Computed values

With DFT (r2SCAN), we obtain for the (001) surface of Bi2O2Te [I4/mmm] an adsorption energy of H2O by r2SCAN of -0.60 eV.

With DFT (r2SCAN), we obtain for the MnFe6Co5(010) surface [Cmmm] an adsorption energy of H2O by r2SCAN of -0.50 eV, an adsorption energy of NH3 by r2SCAN of -0.85 eV and an adsorption energy of H2O less that of NH3 by r2SCAN of 0.342 eV.

Calculations on the NdRhGe(101) surface [Pnma] with DFT (r2SCAN) yield an adsorption energy of H2O by r2SCAN of -0.93 eV, an adsorption energy of NH3 by r2SCAN of -0.79 eV and an adsorption energy of H2O less that of NH3 by r2SCAN of -0.138 eV.

Calculations on the La3GaO6(110) surface [Cmc2_1] with DFT (r2SCAN) yield an adsorption energy of H2O by r2SCAN of -1.18 eV.

Calculations on the (011) surface of Ni3RhGe4 [Pm] with DFT (r2SCAN) yield an adsorption energy of H2O by r2SCAN of -0.39 eV, an adsorption energy of NH3 by r2SCAN of -0.69 eV and an adsorption energy of H2O less that of NH3 by r2SCAN of 0.306 eV.

With DFT (r2SCAN), we obtain for the LaAgAl2(0001) surface [R-3m] (slab: large) an adsorption energy of H2O by r2SCAN of -0.85 eV, an adsorption energy of NH3 by r2SCAN of -0.82 eV and an adsorption energy of H2O less that of NH3 by r2SCAN of -0.021 eV.

With DFT (r2SCAN), we obtain for the MgAg2Cd(110) surface [Fm-3m] an adsorption energy of H2O by r2SCAN of -0.72 eV, an adsorption energy of NH3 by r2SCAN of -0.90 eV and an adsorption energy of H2O less that of NH3 by r2SCAN of 0.179 eV.

Calculations on the La2Ni4CuGe3(112) surface [P-4m2] with DFT (r2SCAN) yield an adsorption energy of H2O by r2SCAN of -0.84 eV, an adsorption energy of NH3 by r2SCAN of -0.91 eV and an adsorption energy of H2O less that of NH3 by r2SCAN of 0.073 eV.

Calculations on the ThCo2Ni3(010) surface [Cmmm] with DFT (r2SCAN) yield an adsorption energy of H2O by r2SCAN of -0.87 eV.

Calculations on NbW5 [Cmmm] with DFT (r2SCAN) yield an adsorption energy of H2O by r2SCAN of -0.85 eV, an adsorption energy of NH3 by r2SCAN of -1.19 eV and an adsorption energy of H2O less that of NH3 by r2SCAN of 0.331 eV.

With DFT (r2SCAN), we obtain for the (111) surface of LaBiSe [P4/nmm] an adsorption energy of H2O by r2SCAN of -0.87 eV.

With DFT (r2SCAN), we obtain for the CeIr2(111) surface [Fd-3m] an adsorption energy of H2O by r2SCAN of -0.88 eV, an adsorption energy of NH3 by r2SCAN of -0.84 eV and an adsorption energy of H2O less that of NH3 by r2SCAN of -0.039 eV.

With DFT (r2SCAN), we obtain for the Ca2TiRuO6(11-3) surface [P2_1/c] an adsorption energy of H2O by r2SCAN of -1.21 eV, an adsorption energy of NH3 by r2SCAN of -1.66 eV and an adsorption energy of H2O less that of NH3 by r2SCAN of 0.451 eV.

Calculations on Ag8In2Ga [C2/m] with DFT (r2SCAN) yield an adsorption energy of H2O by r2SCAN of -0.16 eV, an adsorption energy of NH3 by r2SCAN of -0.48 eV and an adsorption energy of H2O less that of NH3 by r2SCAN of 0.316 eV.

Calculations on the (0001) surface of 4H-Ag [P63/mmc] with DFT (r2SCAN) yield an adsorption energy of H2O by r2SCAN of -0.23 eV, an adsorption energy of NH3 by r2SCAN of -0.39 eV and an adsorption energy of H2O less that of NH3 by r2SCAN of 0.151 eV.

Calculations on the (010) surface of Ag8Sn3 [P21/m] (slab: large) with DFT (r2SCAN) yield an adsorption energy of H2O by r2SCAN of -0.24 eV, an adsorption energy of NH3 by r2SCAN of -0.46 eV and an adsorption energy of H2O less that of NH3 by r2SCAN of 0.218 eV.

With DFT (r2SCAN), we obtain for the (001) surface of WNi3 [Pmmn] an adsorption energy of H2O by r2SCAN of -0.54 eV.

With DFT (r2SCAN), we obtain for TaMoB [Cmcm] an adsorption energy of H2O by r2SCAN of -0.99 eV, an adsorption energy of NH3 by r2SCAN of -1.35 eV and an adsorption energy of H2O less that of NH3 by r2SCAN of 0.356 eV.

With DFT (r2SCAN), we obtain for the orthorhombic gadolinium nickelate(121) surface an adsorption energy of H2O by r2SCAN of -0.91 eV, an adsorption energy of NH3 by r2SCAN of -1.18 eV and an adsorption energy of H2O less that of NH3 by r2SCAN of 0.275 eV.

With DFT (r2SCAN), we obtain for the (100) surface of TaCoNi2 [Amm2] an adsorption energy of H2O by r2SCAN of -0.97 eV, an adsorption energy of NH3 by r2SCAN of -1.38 eV and an adsorption energy of H2O less that of NH3 by r2SCAN of 0.414 eV.

With DFT (r2SCAN), we obtain for the MoRu3(0001) surface [P6_3/mmc] an adsorption energy of H2O by r2SCAN of -0.66 eV, an adsorption energy of NH3 by r2SCAN of -1.03 eV and an adsorption energy of H2O less that of NH3 by r2SCAN of 0.371 eV.

Calculations on Mg2Ag5Sn [Pbam] with DFT (r2SCAN) yield an adsorption energy of H2O by r2SCAN of -0.72 eV, an adsorption energy of NH3 by r2SCAN of -0.93 eV and an adsorption energy of H2O less that of NH3 by r2SCAN of 0.206 eV.

With DFT (r2SCAN), we obtain for the MgAg2Zn(110) surface [Fm-3m] an adsorption energy of H2O by r2SCAN of -0.72 eV, an adsorption energy of NH3 by r2SCAN of -0.91 eV and an adsorption energy of H2O less that of NH3 by r2SCAN of 0.187 eV.

Calculations on the YCoOs(001) surface [Imma] (slab: large) with DFT (r2SCAN) yield an adsorption energy of H2O by r2SCAN of -1.12 eV, an adsorption energy of NH3 by r2SCAN of -1.13 eV and an adsorption energy of H2O less that of NH3 by r2SCAN of 0.012 eV.

Calculations on the MnCo3Si4(10-11) surface [R3] with DFT (r2SCAN) yield an adsorption energy of H2O by r2SCAN of -0.73 eV, an adsorption energy of NH3 by r2SCAN of -1.17 eV and an adsorption energy of H2O less that of NH3 by r2SCAN of 0.445 eV.

With DFT (r2SCAN), we obtain for the Y2Co3Si5(010) surface [C2/c] an adsorption energy of H2O by r2SCAN of -1.00 eV, an adsorption energy of NH3 by r2SCAN of -1.20 eV and an adsorption energy of H2O less that of NH3 by r2SCAN of 0.201 eV.

Calculations on the NiPtSi2(110) surface [Pmc2_1] with DFT (r2SCAN) yield an adsorption energy of H2O by r2SCAN of -0.65 eV, an adsorption energy of NH3 by r2SCAN of -1.27 eV and an adsorption energy of H2O less that of NH3 by r2SCAN of 0.617 eV.

With DFT (r2SCAN), we obtain for W4Mo [I4/m] an adsorption energy of H2O by r2SCAN of -0.66 eV, an adsorption energy of NH3 by r2SCAN of -1.12 eV and an adsorption energy of H2O less that of NH3 by r2SCAN of 0.457 eV.

Calculations on the (001) surface of BaPbOTe [Pnma] with DFT (r2SCAN) yield an adsorption energy of H2O by r2SCAN of -0.58 eV.

With DFT (r2SCAN), we obtain for the Y6RhAg5(100) surface [Cmmm] an adsorption energy of H2O by r2SCAN of -0.94 eV, an adsorption energy of NH3 by r2SCAN of -1.02 eV and an adsorption energy of H2O less that of NH3 by r2SCAN of 0.078 eV.

With DFT (r2SCAN), we obtain for the (101) surface of MgNiGe [Pnma] an adsorption energy of H2O by r2SCAN of -0.87 eV, an adsorption energy of NH3 by r2SCAN of -1.01 eV and an adsorption energy of H2O less that of NH3 by r2SCAN of 0.143 eV.

Calculations on the (10-1) surface of Ti2FeRu4RhB2 [P2/m] with DFT (r2SCAN) yield an adsorption energy of H2O by r2SCAN of -1.07 eV, an adsorption energy of NH3 by r2SCAN of -1.29 eV and an adsorption energy of H2O less that of NH3 by r2SCAN of 0.213 eV.